We ran mBJ on Pb3SrTe4 [Cmmm, #65] (remark: doubtful) and found that its electron effective mass m* is 0.18 m₀.
We ran GGA-PBEsol on K4H4TeS3 [P1, #1] and found that its electron effective mass m* is 0.36 m₀.
When Cd2CaNa2Te4 [C2/m, #12] is calculated with r²SCAN, the electron effective mass m* is 0.24 m₀.
When Sn2CdPb3S6 [C2/m, #12] is calculated with r²SCAN (remark: doubtful), the electron effective mass m* is 0.20 m₀.
We ran GGA-PBEsol on Zn2Li2RbCsO4 [C222, #21] and found that its electron effective mass m* is 0.32 m₀.
When Si3GeSn2 [I-4m2] is calculated with r²SCAN, the electron effective mass m* is 0.10 m₀.
When Bi2OTe2 [Cmc2_1, #36] is calculated with r²SCAN, the electron effective mass m* is 0.22 m₀.
We ran r²SCAN on BeCsAs [P6_3/mmc, #194] and found that its electron effective mass m* is 0.34 m₀.
When LiSbTe2 [R-3m] is calculated with GGA-PBEsol, the electron effective mass m* is 0.15 m₀.
When LuSi2NbO8 [I-4, #82] is calculated with r²SCAN (remark: doubtful), the electron effective mass m* is 5.83 m₀.
When Cr4SeS7 [Cm, #8] is calculated with r2SCAN+rVV10, the electron effective mass m* is 1.21 m₀.
When SnCaAg2Se4 [I-42m, #121] is calculated with HISS, the electron effective mass m* is 0.21 m₀.